First-principles data

With r2SCAN meta-GGA, we obtain for the V(O)–Al(Hf) complex in monoclinic HfO2 a lowest calculated energy vs. the NN pair (charge +1, separation 3.57 Å) of 0.99 eV, a lowest calculated energy vs. the NN pair (charge +1, separation 3.73 Å) of 0.95 eV, a lowest calculated energy vs. the NN pair (charge +1, separation 3.92 Å) of 0.81 eV, a lowest calculated energy vs. the NN pair (charge +1, separation 4.28 Å) of 0.78 eV, a lowest calculated energy vs. the NN pair (charge +1, separation 4.52 Å) of 0.88 eV and a lowest calculated energy vs. the NN pair (charge +1, separation 4.77 Å) of 0.89 eV.